When a Cl atom (bonded to 3 Ir of the surface) of reacted SiMeCl3 (split into CH3Cl2Si (on Ir) and Cl (on Ir)) on pristine Ir(111) (0.98 nm⁻² coverage) is calculated with r2SCAN ΔSCF on r2SCAN+rVV10 geometries (remark: not checked against measurements; other products may be lower), the core-level Cl 2p3/2 binding-energy shift (relative to Cl bonded to Si in gaseous SiMeCl3, after adding the adsorbate-free surface's work function) is -1.97 eV, the initial-state part of the Cl 2p3/2 shift (relative to Cl bonded to Si in gaseous SiMeCl3, after adding the adsorbate-free surface's work function) is 1.75 eV and the final-state (screening) part of the Cl 2p3/2 shift (relative to Cl bonded to Si in gaseous SiMeCl3, after adding the adsorbate-free surface's work function) is -3.72 eV. We ran HSE06 ΔSCF on r2SCAN+rVV10 geometries on a Cl atom (bonded to Ta; Cl-Ta 2.26 Å) of intact adsorbed TaCl5 on SiO2 (amorphous, 4.1 surface OH per nm²) (0.69 nm⁻² coverage) (remark: not checked against measurements; one small patch, and a learned potential made the glass; the surface is metastable, as it has a lower form) and found that its ΔEb(Cl 2p3/2) relative to the Ta-bound Cl site in an isolated TaCl5 molecule (2.27 Å from its non-H neighbor) is -1.18 eV. We ran HSE06 ΔSCF on r2SCAN+rVV10 geometries on a Cl atom (no bond to the surface; accepting 3 H bonds from N) of reacted HCl (split into Cl (with no bond to the surface) and H (on N)) on a-Si3N4 surface at coverages of 4.3 nm⁻² for NH2 and 4.3 nm⁻² for NH (0.86 nm⁻² coverage) (remark: not checked against measurements; one small patch, and a learned potential made the glass; the surface is metastable, as it has a lower form; other products may be lower) and found that its EB(Cl 2p3/2) − EB(Cl 2p3/2, Cl bonded to H in HCl gas) is -6.60 eV. When a Cl atom (in BCl2; bonded to B, and to Ru of the surface; one of 2 alike) of reacted BCl3 (split into BCl2 (on Ru) and Cl (on Al and Ru)) on bare (110) face of RuAl (1.00 nm⁻² coverage) is calculated with PBEsol ΔSCF on r2SCAN+rVV10 geometries (remark: not checked against measurements; other products may be lower), the Cl 2p3/2 core-level shift (CLS) from Cl bound to B in gas-phase BCl3 after conversion to the vacuum scale by adding the adsorbate-free surface's work function is -2.80 eV. We ran r2SCAN ΔSCF on r2SCAN+rVV10 geometries on a Cl atom (in AlCl; bonded to Al) of reacted AlCl3 (split into AlCl (on Co) and 2 × Cl (on Co)) on pristine Co(0001) (1.19 nm⁻² coverage) (remark: not checked against measurements; other products may be lower) and found that its Cl 2p3/2 core-level shift (CLS) from Cl bound to Al in gas-phase AlCl3 after conversion to the vacuum scale by adding the adsorbate-free surface's work function is -2.47 eV, its ΔBE_initial(Cl 2p3/2) vs. Cl bonded to Al in AlCl3(g), with Φ of the adsorbate-free surface added is -0.26 eV and its final-state effect on the Cl 2p3/2 core-electron binding energy shift from Cl bonded to Al in gaseous AlCl3, with energy scales aligned by adding the adsorbate-free surface's work function is -2.21 eV. When a Cl atom (in Cl5Si2; bonded to Si; Cl-Si 2.17 Å) of reacted Si2Cl6 (split into Cl5Si2 (on Hf and O) and Cl (on Hf)) on monoclinic HfO2(-111) hydroxylated to 2.3 bridged and 2.3 terminal OH groups/nm² (0.76 nm⁻² coverage) is calculated with r2SCAN ΔSCF on r2SCAN+rVV10 geometries (remark: not checked against measurements; other products may be lower), the EB(Cl 2p3/2) − EB(Cl 2p3/2, Cl bonded to Si in Si2Cl6 gas) is -3.14 eV, the Cl 2p3/2 BE shift, initial-state part (reference: Cl bonded to Si in gas-phase Si2Cl6) is -1.93 eV and the final-state contribution to the Cl 2p3/2 core-level shift relative to Cl bonded to Si in gas-phase Si2Cl6 is -1.21 eV. When a Cl atom (bonded to In, and to Ru of the surface; one of 2 alike) of intact adsorbed InCl3 on Ru(0001) with one hcp-bound O atom per four top-layer Ru atoms (2×2 periodicity) (0.99 nm⁻² coverage) is calculated with RPBE ΔSCF on r2SCAN+rVV10 geometries (remark: not checked against measurements; partly dissociated, with a bond stretched by over 18%; at best metastable, as a reacted form is lower), the Cl 2p3/2 core-level shift (CLS) from Cl bound to In in gas-phase InCl3 after conversion to the vacuum scale by adding the adsorbate-free surface's work function is -3.22 eV. We ran r2SCAN ΔSCF on r2SCAN+rVV10 geometries on a Cl atom (bonded to Ta) of intact adsorbed TaCl5 on bare TiN(100) (coverage 0.86 per nm²) (remark: not checked against measurements; a charge-transfer final state, so the main line may lie higher) and found that its Cl 2p3/2 BE shift (adsorbate-free surface's work function added, ref. Ta-bound Cl in TaCl5 gas, 2.27 Å from its non-H neighbor) is -5.60 eV and its final-state (screening) part of the Cl 2p3/2 shift (relative to Cl bonded to Ta in gaseous TaCl5, 2.27 Å from its heavy neighbour, after adding the adsorbate-free surface's work function) is -1.84 eV. We ran PBEsol ΔSCF on r2SCAN+rVV10 geometries on a Cl atom (bonded to Si, and to Ti of the surface; Cl-Si 2.45 Å, Cl-surface Ti 2.42 Å; one of 2 alike) of intact adsorbed Si2Cl6 on bare C54-TiSi2(001) (coverage 0.64 per nm²) (remark: not checked against measurements; the thin slab distorts; the surface is metastable, as it has a lower form; partly dissociated, with a bond stretched by over 18%; at best metastable, as a reacted form is lower; a bond of the surface opens) and found that its Cl 2p3/2 core-level shift (CLS) from Cl bound to Si in gas-phase Si2Cl6 after conversion to the vacuum scale by adding the adsorbate-free surface's work function is -3.65 eV. We ran RPBE ΔSCF on r2SCAN+rVV10 geometries on a Cl atom (bonded to Ta) of intact adsorbed TaCl5 on pristine Rh(111) (1.01 nm⁻² coverage) (remark: not checked against measurements; a charge-transfer final state, so the main line may lie higher) and found that its Cl 2p3/2 BE shift (adsorbate-free surface's work function added, ref. Ta-bound Cl in TaCl5 gas, 2.27 Å from its non-H neighbor) is -3.34 eV. We ran r2SCAN ΔSCF on r2SCAN+rVV10 geometries on a Cl atom (in C2H6ClSi; bonded to Si) of reacted SiMe2Cl2 (split into C2H6ClSi (on O) and Cl (with no bond to the surface)) on amorphous Al2O3 with 7.2 OH per nm² (coverage 0.90 per nm²) (remark: not checked against measurements; one small patch, and a learned potential made the glass; the surface is metastable, as it has a lower form; other products may be lower) and found that its core-level Cl 2p3/2 binding-energy shift (relative to Cl bonded to Si in gaseous SiMe2Cl2) is -0.88 eV, its initial-state part of the Cl 2p3/2 shift (relative to Cl bonded to Si in gaseous SiMe2Cl2) is -0.21 eV and its final-state (screening) part of the Cl 2p3/2 shift (relative to Cl bonded to Si in gaseous SiMe2Cl2) is -0.67 eV. We ran RPBE ΔSCF on r2SCAN+rVV10 geometries on a Cl atom (bonded to 3 Mo of the surface) of the adsorbed product of the step TiCl4 → TiCl3* + Cl* on half-monolayer (2×1) phase of O in triply coordinated sites on Mo(110) (0.89 nm⁻² coverage) (remark: not checked against measurements; the product may have lower forms) and found that its Cl 2p3/2 core-level shift (CLS) from Cl bound to Ti in gas-phase TiCl4 after conversion to the vacuum scale by adding the adsorbate-free surface's work function is -2.13 eV. When a Cl atom (in ClH2Si; bonded to Si) of reacted SiH2Cl2 (split into ClH4NSi (with NH2 from the slab, with no bond to the surface) and Cl (on Si)) on Si(100)-2×1 surface saturated with H–Si–Si–NH2 dimers, all oriented the same way within a row (0.85 nm⁻² coverage) is calculated with r2SCAN ΔSCF on r2SCAN+rVV10 geometries (remark: not checked against measurements; other products may be lower), the EB(Cl 2p3/2) − EB(Cl 2p3/2, Cl bonded to Si in SiH2Cl2 gas) is -2.50 eV, the Cl 2p3/2 BE shift, initial-state part (reference: Cl bonded to Si in gas-phase SiH2Cl2) is -1.07 eV and the final-state contribution to the Cl 2p3/2 core-level shift relative to Cl bonded to Si in gas-phase SiH2Cl2 is -1.43 eV. We ran PBEsol ΔSCF on r2SCAN+rVV10 geometries on a Cl atom (bonded to Ta of the surface) of reacted SiHCl3 (split into Cl2HSi (on Ta) and Cl (on Ta)) on clean cubic TaN(100) in a distorted geometry (0.65 nm⁻² coverage) (remark: not checked against measurements; the thin slab distorts; the surface is metastable, as it has a lower form; the slab is probably too thin, so it may be 0.4 eV off; other products may be lower) and found that its Cl 2p3/2 core-level shift (CLS) from Cl bound to Si in gas-phase SiHCl3 after conversion to the vacuum scale by adding the adsorbate-free surface's work function is -4.64 eV. We ran r2SCAN ΔSCF on r2SCAN+rVV10 geometries on a Cl atom (bonded to Si and Co of the surface) of reacted TaCl5 (split into Cl3Ta (on Co and Si), Cl (on Si) and Cl (on Co and Si)) on adsorbate-free (111) surface of CoSi2 with Si/Co/Si as its top three atomic layers (0.91 nm⁻² coverage) (remark: not checked against measurements; other products may be lower) and found that its ΔEB(Cl 2p3/2) vs. the mean for inequivalent Ta-bound Cl in TaCl5(g) after adding the work function Φ of the adsorbate-free surface is -1.97 eV, its initial-state part of the Cl 2p3/2 shift (relative to Cl bonded to Ta in gaseous TaCl5, the mean over its unlike such atoms, after adding the adsorbate-free surface's work function) is 0.54 eV and its final-state (screening) part of the Cl 2p3/2 shift (relative to Cl bonded to Ta in gaseous TaCl5, the mean over its unlike such atoms, after adding the adsorbate-free surface's work function) is -2.51 eV. When a Cl atom (in ClZn; bonded to Zn) of reacted ZnCl2 (split into ClZn (on Cu) and Cl (on Cu)) on pristine Cu(111) (1.14 nm⁻² coverage) is calculated with PBEsol ΔSCF on r2SCAN+rVV10 geometries (remark: not checked against measurements; other products may be lower; a charge-transfer final state, so the main line may lie higher), the Cl 2p3/2 core-level shift (CLS) from Cl bound to Zn in gas-phase ZnCl2 after conversion to the vacuum scale by adding the adsorbate-free surface's work function is -3.48 eV. When a Cl atom (bonded to Mo, and to Al of the surface; one of 2 alike) of intact adsorbed MoO2Cl2 on pristine Al(111) (0.91 nm⁻² coverage) is calculated with r2SCAN ΔSCF on r2SCAN+rVV10 geometries (remark: not checked against measurements; partly dissociated, with a bond stretched by over 18%; at best metastable, as a reacted form is lower), the Cl 2p3/2 core-level shift (CLS) from Cl bound to Mo in gas-phase MoO2Cl2 after conversion to the vacuum scale by adding the adsorbate-free surface's work function is -3.90 eV, the ΔBE_initial(Cl 2p3/2) vs. Cl bonded to Mo in MoO2Cl2(g), with Φ of the adsorbate-free surface added is -1.41 eV and the final-state effect on the Cl 2p3/2 core-electron binding energy shift from Cl bonded to Mo in gaseous MoO2Cl2, with energy scales aligned by adding the adsorbate-free surface's work function is -2.49 eV. When a Cl atom (in Cl2Ge; bonded to Ge, and to Si of the surface) of reacted GeCl4 (split into Cl3Ge (on Ni and Si) and Cl (on Si)) on bare Pnma-NiSi(010) (shortest cell edge along b) (0.89 nm⁻² coverage) is calculated with PBEsol ΔSCF on r2SCAN+rVV10 geometries (remark: not checked against measurements; the thin slab distorts; the surface is metastable, as it has a lower form; other products may be lower), the Cl 2p3/2 core-level shift (CLS) from Cl bound to Ge in gas-phase GeCl4 after conversion to the vacuum scale by adding the adsorbate-free surface's work function is -2.65 eV. We ran RPBE ΔSCF on r2SCAN+rVV10 geometries on a Cl atom (bonded to H, and to W of the surface) of intact adsorbed HCl on bare W(110) (coverage 0.88 per nm²) (remark: not checked against measurements; at best metastable, as a reacted form is lower) and found that its Cl 2p3/2 core-level shift (CLS) from Cl bound to H in gas-phase HCl after conversion to the vacuum scale by adding the adsorbate-free surface's work function is -2.01 eV.